Computed values

We ran RPBE on r²SCAN geometries on an excess La atom in non-crystalline TaB2 (largest-void insertion with ionic relaxation, mean of the per-site values) (remark: not checked against measurements; a learned potential made the glass) and found that its solution energy (against bulk La) is 2.62 eV.